Calculated properties

ωB97M-V/C-PCM//B3LYP-D4 run on the aqueous cleavage of the Si-Si bond of Si(OH)3-Si(GeH3)3 (a cluster model of SiGe) by HF2⁻, 3 further explicit waters, etchant at 1 mol/L, associative path (remark: this method missed its lab check; the change with temperature is unreliable) finished: base-10 logarithm of the per-bond Eyring rate in s⁻¹ at 80 °C and an etchant concentration of 1 mol L⁻¹ = 3.5
RPBE//rev-vdW-DF2 run on HCHO* dissociation to HCO* + H* on N(CH3)2/Mo(110) with 4.5 N(CH3)2 species/nm², lateral cell area: 1.12 nm² (remark: the layer rearranges into a higher form than its reference, and a lower one may exist; any barrier to entering the layer is left out) finished: transition-state level on the energy profile, with the gas-phase reactant as zero = -0.17 eV